formula & system & theory & remark & result \\
\hline
thermal ALD of Mo on Mo(110) from Mo(PhMe)2, then O2, then CH3OH & doses: 10 Pa for 2 s then 100 Pa for 10 s then 100 Pa for 10 s, with 5 s purges & a mean-field microkinetic model on r2SCAN+rVV10//rev-vdW-DF2 (worse than guessing on published processes) & this model missed its lab check; depends on steps whose barriers are unknown; the model has no sink for the precursor's carbon, so any that stays limits growth; saturation is unsure, as dense layers rebuild the surface; no growth of Mo; that may be false, as this functional puts deposition too far uphill & net growth per cycle of molybdenum at a deposition temperature of 400 °C 0.062 atoms/nm² \\
thermal ALD of MoSi$_{2}$ on Mo/Si-terminated tetragonal MoSi$_{2}$(110) from Mo(C$_{6}$H$_{6}$)$_{2}$, then SiH$_{3}$Cl & doses: 10 Pa for 2 s then 100 Pa for 10 s, with 5 s purges & a mean-field microkinetic model on RPBE//rev-vdW-DF2 (worse than guessing on published processes) & this model missed its lab check; the model has no sink for the precursor's carbon, so any that stays limits growth; no growth of MoSi2; that may be false, as this functional puts deposition too far uphill & net growth per cycle of molybdenum at a deposition temperature of 400 °C 0.00 atoms/nm²; net growth per cycle of silicon at a deposition temperature of 400 °C 0.00 atoms/nm² \\
thermal ALD process for Mo$_{5}$Si$_{3}$ with MoCl$_{4}$ as the first precursor and SiH$_{2}$Cl$_{2}$ as the second reactant on Si-terminated Mo$_{5}$Si$_{3}$(110) & doses: 10 Pa for 2 s then 100 Pa for 10 s, with 5 s purges & a mean-field microkinetic model on rev-vdW-DF2 (worse than guessing on published processes) & this model missed its lab check; some by-products' volatility is assumed; self-limited growth, off the film's composition; the outcome rests on a by-product's vapour pressure, which is very unsure & net growth per cycle of molybdenum at a deposition temperature of 400 °C 3.6 atoms/nm²; net growth per cycle of silicon at a deposition temperature of 400 °C 7.2 atoms/nm² \\